Computed values

- Sr2Ag5Cd5 (Cmmm), (021) slab: r2SCAN meta-GGA surface energy 0.77 J m-2